Simulation summary

| crystal | symmetry | case | functional | formation energy [eV atom⁻¹] | measured |
|---|---|---|---|---|---|
| Cu3RbS3 | Pm-3n | - | r²SCAN | -0.60 | - |
| O2Zr15 | P-3 | - | r²SCAN | -0.67 | - |
| B12Ir2Ta5 | Immm | treated as non-magnetic | PBE | -0.55 | - |
| AgLuMgTe3 | R3m | - | r²SCAN | -1.00 | - |
| Ca3F10Li4 | I4/mmm | - | r²SCAN | -3.70 | - |
| As7Fe2Ge5K6 | Cm | - | r²SCAN | -0.37 | - |
| AlKTe2 | I4/mcm | - | r2SCAN+rVV10 | -0.95 | - |
| GeMn2Rh4Sn | P4/nmm | - | r²SCAN | -0.59 | - |
| MnBi | P4/mmm | - | r²SCAN | 0.20 | MnBi (NiAs type, P63/mmc): formation enthalpy = -20.1 kJ/mol, or -0.104 eV/atom (298 K) |
| Eu2F2N | P-3m1 | - | PBE | -2.63 | - |
| URhSi | Pnma | no spin | r²SCAN | -0.73 | - |
| Cl4FeNa2 | I41/amd | - | r2SCAN+U | -1.68 | - |